Computed values

formula & symmetry & method & remark & result \\
\hline
wolframite-type GaNbO$_{4}$ & - & DFT (r2SCAN) & - & formation energy from the elements -2.57 eV atom⁻¹ \\
Zr2V3Al & P63/mmc & DFT (r2SCAN) & - & formation energy from the elements -0.15 eV atom⁻¹ \\
Cs$_{2}$HfBr$_{6}$ & P$\bar{3}$m1 & r2SCAN+rVV10 & - & density ρ 4.97 g/cm³; energy relative to the most stable decomposition products 17 meV atom⁻¹; cohesive energy 3.81 eV atom⁻¹ \\
Li$_{4}$PdSe$_{2}$S & C2/m & optB86b-vdW & - & formation energy from the elements -1.01 eV atom⁻¹ \\
Mn$_{4}$O$_{5}$ & P2$_{1}$/m & r2SCAN+U & - & formation energy from the elements -2.00 eV atom⁻¹ \\
NASICON-type FeTi$_{4}$(PO$_{4}$)$_{6}$ & - & r2SCAN+U & - & theoretical min. direct gap 2.37 eV \\
LuHfNbO$_{6}$ & Pc & hybrid DFT (HSE06) & - & formation energy from the elements -3.33 eV atom⁻¹ \\
TiVO$_{4}$ & Cm & DFT (r2SCAN) & - & formation energy from the elements -2.97 eV atom⁻¹ \\
ordered W$_{0.5}$Mo$_{0.5}$F$_{3}$ & Fm$\bar{3}$m & r2SCAN+U & - & V/N 17.5 Å³ per atom \\
Cs$_{2}$RbScBr$_{6}$ & Fm$\bar{3}$m & r2SCAN+rVV10 & - & shear modulus G 6 GPa; E 15 GPa \\
rock-salt ScBi & Fm-3m & r2SCAN+rVV10 & - & V/N 26.8 Å³ per atom \\
Al3VO6 & P-1 & r2SCAN+U & - & largest atomic magnetic moment 1.49 μB; energy of the lowest non-ferromagnetic order relative to the ferromagnetic state -17.9 meV per magnetic atom \\
KTiNbO$_{5}$ & Pnma & r2SCAN+rVV10 & - & compression modulus 81 GPa \\
MnRhO3 & Pna21 & r2SCAN+U & the magnetic order is undecided & largest atomic magnetic moment 3.45 μB; spontaneous magnetization 0.93 T; energy of the lowest non-ferromagnetic order relative to the ferromagnetic state 0.0 meV per magnetic atom \\
Ag2Se & P6222 & DFT (r2SCAN) & - & net magnetic moment μ 0.00 μB per atom \\
K3FeF6 & P21/c & r2SCAN+U & - & formation energy from the elements -2.94 eV atom⁻¹ \\